Computed values

Within r2SCAN+rVV10, a freestanding ZrO2 membrane with (101) faces and 6 cation layers, derived from the tetragonal P42/nmc polymorph (indexed on a 3.6 × 3.6 × 5.2 Å cell, 1×2 supercell, clean, 1 Si substituting for Zr per 91 Å² cell in the outermost cation layer) (remark: not checked against measurements) is found to have an average effective coordination number (ECN) of silicon atoms of 3.9, an average bond length around silicon of 1.641 Å, an average atoms-in-molecules (AIM) charge on silicon of 3.19 e and an avg. bond-vector change (far from dopants) of 0.01 Å.